Computed values

Within r²SCAN, Au2MnSn (P4/mmm) is found to have a spectral width of the hyperbolic regime of 0.00 eV and an average interband ε₂ between 800 and 2500 nm of 45.

Within r²SCAN, BaAu2GaSn (P4/nmm) is found to have a spectral width of the hyperbolic regime of 0.00 eV and an average interband ε₂ between 800 and 2500 nm of 29.